tetragonal GaInAg2Se4 (space group I-4, no. 82) was studied in r2SCAN+rVV10, where its volumetric mass density equals 5.70 g cm⁻³, its energy above the convex hull of competing phases equals 1 meV/atom and its energy of cohesion equals 3.35 eV/atom.
Within r2SCAN, orthorhombic IrRuMgLiSi2 (space group P2221, no. 17) is found to have a volumetric mass density of 6.39 g cm⁻³, an energy above the convex hull of competing phases of 59 meV/atom, an energy of cohesion of 4.93 eV/atom and an electronic density of states at the Fermi level N(E_F) of 0.25 per eV per atom.
Within r2SCAN, hexagonal Rh6GeAs3 (space group P-6m2, no. 187) is found to have a volumetric mass density of 9.31 g cm⁻³, an energy above the convex hull of competing phases of 56 meV/atom, an energy of cohesion of 5.00 eV/atom and an electronic density of states at the Fermi level N(E_F) of 0.37 per eV per atom.
CsLuO2 (space group I-42d) was studied in r2SCAN, where its volumetric mass density equals 6.24 g cm⁻³, its energy above the convex hull of competing phases equals 19 meV/atom and its energy of cohesion equals 5.52 eV/atom. When CsLuO2 (phase not stated) is measured, the density is 7.8 g/cm³.
CaBe2Ge2-type Ni2LaAs2 was studied in r2SCAN, where its volumetric mass density equals 7.92 g cm⁻³, its energy of cohesion equals 4.72 eV/atom and its electronic density of states at the Fermi level N(E_F) equals 0.38 per eV per atom.
triclinic LiMg7GeV15O32 (space group P1, no. 1) was studied in r2SCAN+U, where its volumetric mass density equals 4.26 g cm⁻³ and its energy above the convex hull of competing phases equals 2 meV/atom.
Within r2SCAN+rVV10, cubic TiPtBa2O6 (space group Fm-3m, no. 225) is found to have a volumetric mass density of 7.98 g cm⁻³, an energy above the convex hull of competing phases of 6 meV/atom and an energy of cohesion of 5.87 eV/atom.
Within r2SCAN, rhombohedral Sn2Ti2N (space group R-3m, no. 166) is found to have a volumetric mass density of 6.96 g cm⁻³, an energy of cohesion of 4.93 eV/atom and an electronic density of states at the Fermi level N(E_F) of 0.675 per eV per atom.
Within r2SCAN+rVV10, K2VSbSe2S3 (space group P21/m) is found to have a volumetric mass density of 3.22 g cm⁻³, an energy above the convex hull of competing phases of 45 meV/atom and an energy of cohesion of 3.67 eV/atom.
monoclinic Hf2Y3RbO9 (space group P21/m, no. 11) was studied in PBEsol, where its volumetric mass density equals 6.81 g cm⁻³ and its energy above the convex hull of competing phases equals 58 meV/atom.
Within r2SCAN, rhombohedral Ga4Co5As2 (space group R-3m, no. 166) is found to have a volumetric mass density of 7.61 g cm⁻³, an energy above the convex hull of competing phases of 162 meV/atom, an energy of cohesion of 3.77 eV/atom and an electronic density of states at the Fermi level N(E_F) of 0.35 per eV per atom.
Within r2SCAN, GaAlTe2 (space group R3m) is found to have a volumetric mass density of 4.53 g cm⁻³, an energy above the convex hull of competing phases of 6 meV/atom and an energy of cohesion of 3.21 eV/atom.
rhombohedral PaYAs2 (space group R-3m, no. 166) was studied in r2SCAN, where its volumetric mass density equals 7.90 g cm⁻³, its energy above the convex hull of competing phases equals 18 meV/atom, its energy of cohesion equals 5.56 eV/atom and its electronic density of states at the Fermi level N(E_F) equals 0.64 per eV per atom.
monoclinic TiO2 (space group P21/m, no. 11) was studied in r2SCAN, where its volumetric mass density equals 3.80 g cm⁻³, its energy above the convex hull of competing phases equals 112 meV/atom and its energy of cohesion equals 6.67 eV/atom. Measurements on TiO2 (phase not stated) find a density of 4.26 g/cm³ (theoretical density) and a cohesive energy of 1913 kJ/mol (enthalpy of atomisation at 298.15 K).
GaZrF7 (space group Cmme) was studied in r2SCAN, where its volumetric mass density equals 4.54 g cm⁻³, its energy above the convex hull of competing phases equals 28 meV/atom and its energy of cohesion equals 5.14 eV/atom.
Within r2SCAN+rVV10, monoclinic HfSe3 (space group P21/m, no. 11) is found to have a volumetric mass density of 7.30 g cm⁻³, an energy above the convex hull of competing phases of -14 meV/atom and an energy of cohesion of 4.88 eV/atom.
Within r2SCAN+rVV10, Li4Al2SbTe2I3 (space group P-4m2) is found to have a volumetric mass density of 3.81 g cm⁻³, an energy above the convex hull of competing phases of 13 meV/atom and an energy of cohesion of 3.16 eV/atom.
monoclinic AlPt6Co3Nb20 (space group Pm, no. 6) was studied in r2SCAN, where its volumetric mass density equals 10.83 g cm⁻³, its energy above the convex hull of competing phases equals 35 meV/atom, its energy of cohesion equals 6.42 eV/atom and its electronic density of states at the Fermi level N(E_F) equals 0.77 per eV per atom.
YThN2 (space group R-3m) was studied in r2SCAN, where its volumetric mass density equals 9.03 g cm⁻³, its energy above the convex hull of competing phases equals 31 meV/atom, its energy of cohesion equals 6.73 eV/atom and its electronic density of states at the Fermi level N(E_F) equals 0.27 per eV per atom.
rhombohedral Ti16ZrMg15O48 (space group R3, no. 146) was studied in r2SCAN, where its volumetric mass density equals 4.02 g cm⁻³, its energy of cohesion equals 6.25 eV/atom and its electronic density of states at the Fermi level N(E_F) equals 0.206 per eV per atom.
Within optB86b-vdW, tetragonal PbBaTeIF (space group P4/nmm, no. 129) is found to have a volumetric mass density of 6.44 g cm⁻³ and an energy above the convex hull of competing phases of 36 meV/atom.
tetragonal Be2SiS4 (space group I-4, no. 82) was studied in r2SCAN+rVV10, where its volumetric mass density equals 2.47 g cm⁻³, its energy above the convex hull of competing phases equals 44 meV/atom and its energy of cohesion equals 4.54 eV/atom.
rhombohedral Mo3Li2S4 (space group R-3, no. 148) was studied in r2SCAN, where its volumetric mass density equals 4.78 g cm⁻³, its energy above the convex hull of competing phases equals 23 meV/atom and its energy of cohesion equals 4.60 eV/atom.
Within r2SCAN+rVV10, rhombohedral Zr6Bi2N5 (space group R-3m, no. 166) is found to have a volumetric mass density of 8.48 g cm⁻³, an energy above the convex hull of competing phases of 52 meV/atom, an energy of cohesion of 6.60 eV/atom and an electronic density of states at the Fermi level N(E_F) of 0.39 per eV per atom.
Within r2SCAN+rVV10, orthorhombic GaPtKSe4 (space group Pnma, no. 62) is found to have a volumetric mass density of 5.38 g cm⁻³, an energy above the convex hull of competing phases of 130 meV/atom and an energy of cohesion of 3.69 eV/atom.
rhombohedral OsSc6NaBr12 (space group R-3, no. 148) was studied in r2SCAN, where its volumetric mass density equals 4.28 g cm⁻³, its energy above the convex hull of competing phases equals 23 meV/atom and its energy of cohesion equals 4.18 eV/atom.
Within r2SCAN, Cu2MgGeO4 (space group P2/c) is found to have a volumetric mass density of 5.49 g cm⁻³, an energy above the convex hull of competing phases of 11 meV/atom and an energy of cohesion of 4.74 eV/atom.
hexagonal GaPt (space group P63/mmc, no. 194) was studied in r2SCAN, where its volumetric mass density equals 13.04 g cm⁻³, its energy above the convex hull of competing phases equals -72 meV/atom, its energy of cohesion equals 4.97 eV/atom and its electronic density of states at the Fermi level N(E_F) equals 0.23 per eV per atom.
tetragonal Sr3LiNH4 (space group I4/mcm, no. 140) was studied in r2SCAN, where its volumetric mass density equals 3.53 g cm⁻³, its energy above the convex hull of competing phases equals 100 meV/atom and its energy of cohesion equals 2.92 eV/atom.
Within r2SCAN, triclinic Dy2Ge3O9 (space group P-1, no. 2) is found to have a volumetric mass density of 7.07 g cm⁻³ and an energy above the convex hull of competing phases of 52 meV/atom.
Within r2SCAN, monoclinic Zr4LaSr3AsO11 (space group P21, no. 4) is found to have a volumetric mass density of 5.53 g cm⁻³, an energy above the convex hull of competing phases of 58 meV/atom and an energy of cohesion of 6.68 eV/atom.
tetragonal NiBaC2 (space group P4/nmm, no. 129) was studied in PBEsol, where its volumetric mass density equals 4.50 g cm⁻³ and its energy above the convex hull of competing phases equals 121 meV/atom.